Simulation summary

Crystal; System; Theory; Remark; Increase in s-electron count within the atomic sphere relative to the same atom without the defect
amorphous In-Ga mixed oxide with a molar In-to-Ga ratio of 1:2; "In atom (with a share of the trapped electrons; neighbours O at 2.05, 2.16, 2.40 and 2.50 Å; nearest metal In at 2.78 Å; 4.28 Å from the defect) at interstitial H (charge -1; as a hydroxyl; nearest metals Ga at 2.4 Å, Ga at 2.6 Å, In at 2.6 Å, Ga at 2.7 Å and In at 3.0 Å)"; r2SCAN; "a learned potential made the glass; metals trap two of the electrons, and in HSE06 such forms are almost never as stable as charge +1"; 0.22
non-crystalline In–Ga–Zn oxide with [In]:[Ga]:[Zn] = 10:1:1; "In atom (with a share of the trapped electrons; neighbours O at 2.16, 2.19, 2.27 and 2.32 Å; nearest metal In at 2.99 Å; 2.04 Å from the defect) at an O vacancy holding one H (charge -1; as H on metal; the missing O was bonded to 4 In; nearest metals In at 2.0 Å, In at 2.0 Å, In at 2.5 Å, In at 2.5 Å and Zn at 3.4 Å)"; r2SCAN; "a learned potential made the glass; it may ionize in a larger cell; metals trap two of the electrons, and in HSE06 such forms are almost never as stable as charge +1"; 0.13
non-crystalline In–Ga–Zn oxide with [In]:[Ga]:[Zn] = 2:3:1; "Ga atom (with a share of the trapped electrons; neighbours O at 1.90, 1.96 and 2.01 Å; nearest metal Ga at 2.62 Å; 1.43 Å from the defect) at an O vacancy with one H 2.9 Å away (charge -1; as H on metal; the missing O was bonded to 1 In and 2 Ga; the metals nearest to the vacant site are Ga at 1.4 Å, Ga at 1.6 Å, In at 2.2 Å, Ga at 2.8 Å and Ga at 3.5 Å)"; r2SCAN; "a learned potential made the glass; metals trap two of the electrons, and in HSE06 such forms are almost never as stable as charge +1"; 0.13
non-crystalline In–Ga–Zn oxide with [In]:[Ga]:[Zn] = 5:1:6; "Zn atom (with a share of the trapped electrons; neighbours O at 1.93, 2.08 and 2.13 Å; nearest metal Zn at 2.46 Å; 1.64 Å from the defect) at an O vacancy with one H 2.7 Å away (charge -1; as H on metal; the missing O was bonded to 1 In and 3 Zn; the metals nearest to the vacant site are Zn at 1.6 Å, Zn at 1.8 Å, In at 2.0 Å, Zn at 2.2 Å and Zn at 3.1 Å)"; r2SCAN; "a learned potential made the glass; it may ionize in a larger cell; metals trap two of the electrons, and in HSE06 such forms are almost never as stable as charge +1"; 0.10
low-density amorphous InGaZnO4 (5.24 g/cm³); "In atom (with a share of the trapped electrons; neighbours O at 2.10, 2.19, 2.34 and 2.63 Å; nearest metal Zn at 2.86 Å; 2.0 Å from the defect) at an O vacancy with one H 3.1 Å away (charge -1; as H on metal; the missing O was bonded to 1 In, 2 Ga and 1 Zn; the metals nearest to the vacant site are Zn at 1.6 Å, In at 2.0 Å, Ga at 2.3 Å, In at 3.2 Å and Ga at 3.4 Å)"; r2SCAN; "a learned potential made the glass; it may ionize in a larger cell; metals trap two of the electrons, and in HSE06 such forms are almost never as stable as charge +1"; 0.17
amorphous Ga-Zn mixed oxide with a molar Ga-to-Zn ratio of 1:2; "Zn atom (with a share of the trapped electrons; neighbours O at 1.90, 2.10 and 2.15 Å; nearest metal Zn at 2.37 Å; 1.97 Å from the defect) at an O vacancy holding one H (charge -1; as H on metal; the missing O was bonded to 4 Zn; nearest metals Zn at 1.8 Å, Zn at 1.8 Å, Zn at 2.0 Å, Zn at 2.2 Å and Ga at 3.1 Å)"; r2SCAN; "a learned potential made the glass; it may ionize in a larger cell; metals trap two of the electrons, and in HSE06 such forms are almost never as stable as charge +1"; 0.12
non-crystalline In–Ga–Zn oxide with [In]:[Ga]:[Zn] = 2:1:1; "In atom (with a share of the trapped electrons; neighbours O at 2.07, 2.12, 2.17, 2.22 and 2.46 Å; nearest metal In at 2.82 Å; 2.6 Å from the defect) at an O vacancy (charge 0; the missing O was bonded to 2 In, 1 Ga and 1 Zn; nearest metals Ga at 2.2 Å, Zn at 2.2 Å, In at 2.3 Å, In at 2.6 Å and In at 3.0 Å)"; r2SCAN; "a learned potential made the glass; includes a lasting rearrangement of the glass"; 0.07
amorphous In-Zn oxide (In:Zn = 1:2); "Zn atom (with a share of the trapped electrons; neighbours O at 1.95, 1.96 and 2.01 Å; nearest metal In at 2.65 Å; 2.09 Å from the defect) at an O vacancy (charge 0; the missing O was bonded to 2 In and 2 Zn; nearest metals In at 1.7 Å, Zn at 2.1 Å, Zn at 2.4 Å, In at 2.6 Å and Zn at 3.2 Å)"; r2SCAN; "a learned potential made the glass; it may ionize in a larger cell"; 0.05